## amorphous SiO2 with 4.1 OH per nm², reaction O-[C3H9Si]* + HfCl4 → O-HfCl3* + [C3H9Si]Cl at a full inhibitor layer of (dimethylamino)trimethylsilane (bound by SiMe3(NMe2) + H* → SiC3H9* + C2H7N; 2.8 per nm²), 1.45 nm² cell, gas at 10 Pa
transition-state theory on ωB97M-V//r2SCAN+rVV10 results
remark: not checked against measurements; one patch of a glass that a learned potential made; the slab has a lower form; with estimated vibrations
log₁₀ of the net reaction rate per surface site (s⁻¹) at 150 °C, side reactions ignored: -8.7
log₁₀ of the net reaction rate per surface site (s⁻¹) at 250 °C, side reactions ignored: -7.2
log₁₀ of the net reaction rate per surface site (s⁻¹) at 350 °C, side reactions ignored: -6.2